DFT results

According to r²SCAN, an argon interstitial defect in B-diniobium pentoxide has a nearest-neighbour distance d_NN of Ar (neighbour: O), charge +4 of 2.49 Å and a nearest-neighbour distance d_NN of Ar (neighbour: O), charge 0 of 2.39 Å.